DFT results

According to r²SCAN, SrMgPd$_{6}$ in No. 123 has an electrical resistivity at 300 K of 17.2 uOhm cm.
At the GGA-PBEsol level, Ti$_{2}$Zn$_{2}$InGa in No. 187 (remark: doubtful) shows an electrical resistivity at 300 K of 45.8 uOhm cm.
At the GGA-PBEsol level, SrAgCu$_{2}$ in No. 166 shows an electrical resistivity at 300 K of 10.6 uOhm cm.
According to GGA-PBEsol, Sc$_{3}$Rh$_{2}$Pt in No. 123 has an electrical resistivity at 300 K of 8.8 uOhm cm.
According to GGA-PBEsol, TaTiN in No. 157 has an electrical resistivity at 300 K of 56.9 uOhm cm.
According to GGA-PBEsol, Mg$_{2}$Pd$_{3}$Sn in No. 164 has an electrical resistivity at 300 K of 8.6 uOhm cm.
According to GGA-PBEsol, Mg$_{2}$GaSn in No. 139 has an electrical resistivity at 300 K of 10.2 uOhm cm.
At the r²SCAN level, CaPdRhP$_{2}$ in No. 119 shows an electrical resistivity at 300 K of 29.4 uOhm cm.